{"compound": "film of NbAs(001) [I41md] on Ni3C(10-14) [R-3c]", "method": "r2SCAN+rVV10", "remark": "the work of separation and contact potential missed their lab checks", "work of separation [J/m²]": 2.90, "contact potential [eV]": -0.35}
{"compound": "film of Pd7Se4(110) [P21212] on SrCN2(01-12) [R-3m]", "method": "r2SCAN+rVV10", "remark": "this method failed a lab check: work of separation", "work of separation [J/m²]": 0.72}
{"compound": "film of NbP(001) [I41md] on LaZn(100) [Pm-3m]", "method": "r2SCAN+rVV10", "remark": "the work of separation and contact potential missed their lab checks", "work of separation [J/m²]": 2.33, "contact potential [eV]": 0.57}
{"compound": "film of MgGeP2(101) [I-42d] on CuAlSe2(101) [I-42d], coincidence cell 2", "method": "r2SCAN+rVV10", "work of separation [J/m²]": 0.87, "interface dipole [eV]": -0.57}
{"compound": "film of NbC(100) [Fm-3m] on Pd2Si(10-10) [P-62m]", "method": "r2SCAN+rVV10", "work of separation [J/m²]": 2.19, "shortest distance across [Å]": 1.96, "contact potential [eV]": -0.97}
{"compound": "Li(110) on rock salt-type VC(110)", "method": "r2SCAN+rVV10", "work of separation [J/m²]": 2.67, "work of adhesion (at most twice the metal's surface energy) [J/m²]": 1.10, "contact angle [degrees]": 0}
{"compound": "film of GeO2(10-10) [P3121] on LaInO3(110) [Pnma]", "method": "r2SCAN+rVV10", "work of separation [J/m²]": 1.91, "interface dipole [eV]": 1.67}
{"compound": "film of CoPt(100) [P4/mmm] on BN(0001) [P63/mmc]", "method": "r2SCAN+rVV10", "remark": "this method failed a lab check: work of separation", "work of separation [J/m²]": 0.58}